{"compound": "wurtzite GaN", "space_group": "P63mc", "system": "P on N's site next to a vacancy of Ga, net spin 1 μB at charge -2 and 0 μB at charge -3", "method": "HSE", "remark": "the same atoms are lower as another defect; such values missed their lab check", "Franck–Condon shift d_FC in charge state -2, from the geometry of charge state -3 [eV]": 0.47, "Huang–Rhys factor in charge state -2, starting from the geometry of charge state -3": 12, "effective phonon frequency ħΩ for charge state -2 in the -2/-3 configuration coordinate diagram [meV]": 31, "Franck–Condon shift d_FC in charge state -3, from the geometry of charge state -2 [eV]": 0.49, "Huang–Rhys factor in charge state -3, starting from the geometry of charge state -2": 13, "effective phonon frequency ħΩ for charge state -3 in the -2/-3 configuration coordinate diagram [meV]": 31}
{"compound": "MgO", "system": "mercury at the magnesium position, M_tot = 2 μ_B at q = +2, M_tot = 1 μ_B at q = +1", "method": "DD-r2SCAN", "remark": "such values missed their lab check", "Franck–Condon shift d_FC in charge state +2, from the geometry of charge state +1 [eV]": 1.05, "Huang–Rhys factor in charge state +2, starting from the geometry of charge state +1": 16, "effective phonon frequency ħΩ for charge state +2 in the +2/+1 configuration coordinate diagram [meV]": 57, "Franck–Condon shift d_FC in charge state +1, from the geometry of charge state +2 [eV]": 1.16, "Huang–Rhys factor in charge state +1, starting from the geometry of charge state +2": 17, "effective phonon frequency ħΩ for charge state +1 in the +2/+1 configuration coordinate diagram [meV]": 61}
{"compound": "monoclinic ZrO2", "space_group": "P21/c", "system": "Ga on Zr's site, net spin 2 μB at charge +1 and 1 μB at charge 0, in a metastable form at charge 0", "method": "HISS", "remark": "the same atoms are lower as another defect; from an extrapolated curve; such values missed their lab check", "Franck–Condon shift d_FC in charge state +1, from the geometry of charge state 0 [eV]": 1.58, "Huang–Rhys factor in charge state +1, starting from the geometry of charge state 0": 50}
{"compound": "tetragonal SrTiO3", "space_group": "I4/mcm", "system": "Mn on Ti's site, net spin 3 μB at charge 0 and 4 μB at charge -1", "method": "r²SCAN", "remark": "depends on the cell's size; may include a distortion of the host itself; from an extrapolated curve; such values missed their lab check", "Franck–Condon shift d_FC in charge state -1, from the geometry of charge state 0 [eV]": 1.13, "Huang–Rhys factor in charge state -1, starting from the geometry of charge state 0": 35}
{"compound": "α-quartz SiO2", "space_group": "P3221", "system": "carbon–copper complex (C_O–Cu_i), net magnetization 1 μB (q = -2), 0 μB (q = -3), metastable geometry for q = -2", "method": "DD-r2SCAN", "remark": "one charge is never the lowest (negative U); an unsure charge correction; such values missed their lab check", "Franck–Condon shift d_FC in charge state -2, from the geometry of charge state -3 [eV]": 1.26, "Huang–Rhys factor in charge state -2, starting from the geometry of charge state -3": 23, "effective phonon frequency ħΩ for charge state -2 in the -2/-3 configuration coordinate diagram [meV]": 46, "Franck–Condon shift d_FC in charge state -3, from the geometry of charge state -2 [eV]": 1.28, "Huang–Rhys factor in charge state -3, starting from the geometry of charge state -2": 22, "effective phonon frequency ħΩ for charge state -3 in the -2/-3 configuration coordinate diagram [meV]": 49}
{"compound": "β-Ga2O3", "system": "magnesium–vacancy complex (Mg_Ga–V_Ga), first Ga site 4-coordinate by O, mean 1.84 Å, second Ga site 6-coordinate by O, mean 2.00 Å, spin-only moments 2 μB (charge -2) and 1 μB (charge -3), charge -3 in a higher-lying local minimum", "method": "DD-r2SCAN", "remark": "the pair isn't bound at some charges; its two charges lie on unlike sites; such values missed their lab check", "Franck–Condon shift d_FC in charge state -2, from the geometry of charge state -3 [eV]": 1.34, "Huang–Rhys factor in charge state -2, starting from the geometry of charge state -3": 31, "effective phonon frequency ħΩ for charge state -2 in the -2/-3 configuration coordinate diagram [meV]": 38, "Franck–Condon shift d_FC in charge state -3, from the geometry of charge state -2 [eV]": 1.38, "Huang–Rhys factor in charge state -3, starting from the geometry of charge state -2": 30, "effective phonon frequency ħΩ for charge state -3 in the -2/-3 configuration coordinate diagram [meV]": 41}
{"compound": "Si", "system": "gold–sodium complex (Au_Si–Na_i), net magnetization 0 μB (q = 0), 1 μB (q = -1), metastable geometry for q = 0", "method": "DD-r2SCAN", "remark": "the spin is unsure; a lower electronic state was found; such values missed their lab check", "Franck–Condon shift d_FC in charge state 0, from the geometry of charge state -1 [eV]": 0.19, "Huang–Rhys factor in charge state 0, starting from the geometry of charge state -1": 11, "effective phonon frequency ħΩ for charge state 0 in the 0/-1 configuration coordinate diagram [meV]": 17, "Franck–Condon shift d_FC in charge state -1, from the geometry of charge state 0 [eV]": 0.11, "Huang–Rhys factor in charge state -1, starting from the geometry of charge state 0": 7.9, "effective phonon frequency ħΩ for charge state -1 in the 0/-1 configuration coordinate diagram [meV]": 14}
{"compound": "InP", "system": "chromium at the indium position, M_tot = 3 μ_B at q = 0, M_tot = 4 μ_B at q = -1", "method": "r²SCAN", "remark": "such values missed their lab check", "Franck–Condon shift d_FC in charge state 0, from the geometry of charge state -1 [eV]": 0.16, "Huang–Rhys factor in charge state 0, starting from the geometry of charge state -1": 11, "effective phonon frequency ħΩ for charge state 0 in the 0/-1 configuration coordinate diagram [meV]": 13, "Franck–Condon shift d_FC in charge state -1, from the geometry of charge state 0 [eV]": 0.16, "Huang–Rhys factor in charge state -1, starting from the geometry of charge state 0": 11, "effective phonon frequency ħΩ for charge state -1 in the 0/-1 configuration coordinate diagram [meV]": 13}
{"compound": "CdTe", "system": "interstitial aluminum atom", "method": "DD-RSH-CAM", "remark": "a lower state may be missing; a charge may not be stable; the guest may have taken a host atom's site; unreliable, as a larger cell changes the relaxation energy greatly; this method missed its lab check on levels", "structural relaxation energy after a defect of charge +2 captures a hole [eV]": 0.30}
{"compound": "α-quartz GeO2", "system": "sulfur at the oxygen position, M_tot = 1 μ_B at q = +1, M_tot = 0 μ_B at q = 0", "method": "HSE", "remark": "the same atoms are lower as another defect; such values missed their lab check", "Franck–Condon shift d_FC in charge state +1, from the geometry of charge state 0 [eV]": 0.93, "Huang–Rhys factor in charge state +1, starting from the geometry of charge state 0": 25, "effective phonon frequency ħΩ for charge state +1 in the +1/0 configuration coordinate diagram [meV]": 29, "Franck–Condon shift d_FC in charge state 0, from the geometry of charge state +1 [eV]": 1.01, "Huang–Rhys factor in charge state 0, starting from the geometry of charge state +1": 25, "effective phonon frequency ħΩ for charge state 0 in the +1/0 configuration coordinate diagram [meV]": 32}
{"compound": "4H-SiC", "space_group": "P63mc", "system": "vacancy–oxygen complex (V_Si–O_i), cubic-like Si lattice site (k), N↑ − N↓ = 1 at charge -1 and 0 at charge -2 (moments in μB), local-minimum but not lowest-energy structure at charge -1", "method": "HISS", "remark": "the same atoms are lower as another defect; such values missed their lab check", "Franck–Condon shift d_FC in charge state -1, from the geometry of charge state -2 [eV]": 0.51, "Huang–Rhys factor in charge state -1, starting from the geometry of charge state -2": 6.7, "effective phonon frequency ħΩ for charge state -1 in the -1/-2 configuration coordinate diagram [meV]": 70, "Franck–Condon shift d_FC in charge state -2, from the geometry of charge state -1 [eV]": 0.48, "Huang–Rhys factor in charge state -2, starting from the geometry of charge state -1": 6.4, "effective phonon frequency ħΩ for charge state -2 in the -1/-2 configuration coordinate diagram [meV]": 69}
{"compound": "zircon (ZrSiO4)", "system": "nitrogen at the oxygen position, M_tot = 0 μ_B at q = +1, M_tot = 1 μ_B at q = 0", "method": "HSE", "remark": "one charge is never the lowest (negative U); the same atoms are lower as another defect; a lower electronic state was found; such values missed their lab check", "Franck–Condon shift d_FC in charge state +1, from the geometry of charge state 0 [eV]": 2.13, "Franck–Condon shift d_FC in charge state 0, from the geometry of charge state +1 [eV]": 4.58}